crystal & system & method & remark & result \\
\hline
Ta3N5 in non-crystalline form & one He atom & transition-state theory on r²SCAN+rVV10 & not checked against measurements; a learned potential made the glass; uncertain by an order of magnitude or more; a real film may be far more permeable & log10 permeability in mol/(m s Pa) at 25 °C (dilute-gas limit, median of 5 cells) -44.4; log10 permeability in mol/(m s Pa) at 200 °C (dilute-gas limit, median of 5 cells) -33.0; log10 permeability in mol/(m s Pa) at 400 °C (dilute-gas limit, median of 5 cells) -27.3 \\
HfAl2O5 in non-crystalline form & one H2 molecule & transition-state theory on rev-vdW-DF2 on r²SCAN+rVV10 geometries & not checked against measurements; a learned potential made the glass; for the intact gas, which may also react with the glass; may be too low, as a cell with no path isn't counted; uncertain by an order of magnitude or more; a real film may be far more permeable; in some cells one of the path's saddles is unconfirmed, so the barrier may be too low & log10 permeability in mol/(m s Pa) at 25 °C (dilute-gas limit, median of 4 cells) -45.7; log10 permeability in mol/(m s Pa) at 200 °C (dilute-gas limit, median of 4 cells) -33.9; log10 permeability in mol/(m s Pa) at 400 °C (dilute-gas limit, median of 4 cells) -27.8 \\
SiO2 glass with six Si atoms per OH group (represented by Si36O75H6) & one NO molecule, at the bottleneck in one periodic cell, closest contact 2.58 Å between N of the gas and O of the glass, opening centred 2.35 Å from the nearest atom of the undisturbed structure & transition-state theory on r²SCAN+rVV10 & not checked against measurements; the glass is a bond-switching model; the search can miss sites where the gas takes an electron or reacts; uncertain by an order of magnitude or more; a real film may be far more permeable & decadic logarithm of the gas permeability coefficient in mol·m⁻¹·s⁻¹·Pa⁻¹ for that cell at infinite dilution and 25 °C -17.1; decadic logarithm of the gas permeability coefficient in mol·m⁻¹·s⁻¹·Pa⁻¹ for that cell at infinite dilution and 200 °C -16.4; decadic logarithm of the gas permeability coefficient in mol·m⁻¹·s⁻¹·Pa⁻¹ for that cell at infinite dilution and 400 °C -16.0 \\
normal-density amorphous SiO2 generated by bond switching & one Cl2 molecule & transition-state theory on rev-vdW-DF2 on r²SCAN+rVV10 geometries & not checked against measurements; the glass is a bond-switching model; uncertain by an order of magnitude or more; a real film may be far more permeable & log10 permeability in mol/(m s Pa) at 200 °C (dilute-gas limit, median of 5 cells) -33.8; log10 permeability in mol/(m s Pa) at 400 °C (dilute-gas limit, median of 5 cells) -28.5; log10 permeability in mol/(m s Pa) at 900 °C (dilute-gas limit, median of 5 cells) -23.0 \\